Calculated properties

compound & space group & system & functional & remark & result \\
\hline
beta-silicon nitride & P6$_3$/m, No. 176 & Si vacancy, charge -1, spin 1/2, about C1 symmetry, nucleus: N with 3 Si at 1.73 to 1.75 Å, 2.85 Å from the atom with the most spin & PBEsol on HSE06 geometries & - & ¹⁴N isotropic hyperfine coupling constant 2.20 MHz; ¹⁴N dipolar HFCC A$_{dip}$ (A∥ = A$_{iso}$ + 2A_dip) 1.56 MHz; e²Qq/h (¹⁴N) -1.73 MHz; Voronoi spin population of the atom 0.028 electrons \\
SiClN(C(CH$_3$)(NCH(CH$_3$)$_2$))(CH(CH$_3$)$_2$)* decomposition to SiCl* and iPr-amd* on NiSi(111) with Ni/Si termination & - & iPr-amd: N,N'-diisopropylacetamidinate & r²SCAN+rVV10//rev-vdW-DF2 & the same calculation in rev-vdW-DF2 missed its lab check; the surface itself rearranges & activation energy (E$_a$) relative to the adsorbed reactant state 0.92 eV \\
gaseous Te(vinyl)⁺ & - & triplet, cation of: vinyltellurium & ωB97X-D3(BJ) & - & zero-point vibrational energy (ZPVE) 1.130 eV; lowest vibrational frequency in the harmonic approximation 262 cm-1; highest harmonic frequency ω$_{max}$ 3260 cm-1 \\
monoclinic HfO$_2$, space group P21/c, with Te substituted on 3.12% of the cation sublattice & - & unstressed, disorder represented by a single Hf$_{31}$TeO$_{64}$ quasirandom cell & r²SCAN & not checked against measurements & smallest pseudocubic lattice constant 5.125 angstrom; intermediate pseudocubic lattice constant 5.184 angstrom; largest pseudocubic lattice parameter 5.311 angstrom \\
tetragonal (P42/nmc) ZrO2 with Ce on 12.5% of the cation sites & - & stress-free, one quasi-random Zr28Ce4O64 cell & GGA-PBEsol & the same calculation in r2SCAN+rVV10 missed its lab check & E − E_Pca2_1 4.1 meV per formula unit \\
arsenic triselenide & C2/m, No. 12 & substitutional Ge on the Se site, 4i site, CN = 3 (As), d$_{avg}$ = 2.64 Å, each μ equal to that of the pure element & HSE06 & a lower state may be missing; not checked against measurements & defect formation energy with E$_F$ halfway between the VBM and CBM 1.15 eV; stable charge state q at midgap E$_F$ 0.00 e; formation energy (charge 0, Fermi level at VBM) 1.15 eV; formation energy (charge -2, Fermi level at VBM) 2.36 eV \\
iPrOH adsorbed on bare TiN(100) & - & associative (non-dissociative) adsorption at 0.86 nm⁻² & r²SCAN+rVV10 & this method missed its lab check & E$_{slab}$+ads − E$_{slab}$ − E$_{ads}$,free -0.94 eV \\
amorphous HfO2 & - & reaction Hf-O + H2 → Hf-H + H-O of one molecule with one Hf-O bond, at one 1.91 Å bond picked for a low product, with the attacked Hf bonded to 6 O, and the leaving O to 2 Hf at an angle of 140° to the bond, at the transition state & r²SCAN+rVV10 & a learned potential made the glass; other bonds change too; the attacked bond doesn't fully break & imaginary vibrational frequency with the remaining glass atoms frozen 632 cm-1; interatomic distance from the attacked Hf center to the leaving-group O 2.02 angstrom; d(Hf–H) between the attacked atom and the attacking atom from the molecule 2.41 angstrom; distance between the attacking H of the molecule and the transferred H 1.00 angstrom; O(leaving)–H(transferred) distance 1.20 angstrom \\
the gas-phase silylation RuCl4 + Si2H6 → Ru(SiH3)Cl3 + SiH3Cl & - & - & ωB97M-V//ωB97X-D3(BJ) & not checked against measurements; a ground state's spin is unsure; a species has a lower, rearranged form & enthalpy change from reactants to products at 298 K -141.6 kJ mol⁻¹; reaction Gibbs energy Δ$_r$G at 100 °C and 1 bar -150.7 kJ mol⁻¹; reaction Gibbs energy Δ$_r$G at 200 °C and 1 bar -153.1 kJ mol⁻¹; reaction Gibbs energy Δ$_r$G at 300 °C and 1 bar -155.5 kJ mol⁻¹; reaction Gibbs energy Δ$_r$G at 400 °C and 1 bar -157.8 kJ mol⁻¹ \\
amorphous InGaZnO4 (cooled at 3 K/ps) & - & O atom (neighbours Ga at 1.85 Å (which has 3 O), Ga at 1.90 Å (5 O), Zn at 1.98 Å (5 O); 3.13 Å from the defect) at an O vacancy (charge +1; the missing O was bonded to 1 In, 1 Ga and 2 Zn; nearest metals Ga at 1.8 Å, Zn at 2.1 Å, Zn at 2.5 Å, In at 2.6 Å and Ga at 3.5 Å) & r²SCAN & a learned potential made the glass; it may ionize in a larger cell; this form is never the stable one in HSE06 & s-channel spin population in the atom's projector augmented-wave sphere 0.006 electrons; p-orbital spin population in the atom's PAW sphere 0.049 electrons \\
copper & Fm$\bar{3}$m, No. 225 & substitutional Pt dopant & r²SCAN & the same calculation in PBEsol missed its lab check & triply degenerate eigenvalue of the elastic dipole tensor (> 0 for dilatation of the crystal) 4.9 eV \\
gas-phase reaction Hf(OMe)3(OtBu) → Hf(OH)(OMe)3 + Me2C=CH2 & - & - & PBE0-D3(BJ) & not checked against measurements & reaction enthalpy change, ΔH$_{rxn}$ (298 K) 75.6 kJ mol⁻¹; ΔS of reaction at T = 298 K and p = 1 bar 206 J/(mol K) \\
clean Ru(0001) & - & reaction [C4H9S]* + Ru(cymene)(chd) → [C4H9S]Ru(cymene)* + chd (Ru(cymene)(chd) = (1,3-cyclohexadiene)(p-cymene)ruthenium) at a full inhibitor layer of butanethiol (bound by BuSH → C4H9S* + ½ H2; 5.7 per nm²), supercell area of 1.57 nm² & rev-vdW-DF2//r²SCAN+rVV10 & not checked against measurements; from a constrained structure, not a true saddle & E$_{TS}$ − E(separated reactants) 7.82 eV; ΔE‡ (from the adsorbed state) 8.40 eV \\
gas-phase ion-pair formation e⁻ + iPrNH2 → CH3CHNH2⁺ + CH3⁻ + e⁻ & - & parent molecule: isopropylamine & PBE0-D3(BJ)//ωB97X-D3(BJ) & not checked against measurements & thermochemical threshold at 0 K 9.16 eV \\
amorphous In-Ga-Zn oxide (In:Ga:Zn = 1:2:1) & - & In atom (neighbours O at 2.13, 2.19, 2.28, 2.43 and 2.61 Å; nearest metal Ga at 2.98 Å; 2.55 Å from the defect) with the most spin in its sphere at an O vacancy holding one H (charge 0; as H on metal; the missing O was bonded to 3 In and 1 Ga; nearest metals Ga at 2.2 Å, In at 2.4 Å, In at 2.5 Å, In at 2.6 Å and Zn at 3.1 Å) & r²SCAN & a learned potential made the glass; it may ionize in a larger cell; this form is never the stable one in HSE06 & s-channel spin population in the atom's projector augmented-wave sphere 0.216 electrons; p-orbital spin population in the atom's PAW sphere 0.051 electrons; on-site d spin population (PAW sphere) -0.003 electrons \\
a parallel bilayer of InSe in AbbA BccB stacking & - & under a vertical pressure of 1 GPa, sites lettered from the bottom, anions in capitals & optB86b-vdW & not checked against measurements & E$_{VBM}$ − E$_{vac}$ (top side) -5.756 eV; CBM energy referenced to the top-surface vacuum level -4.794 eV \\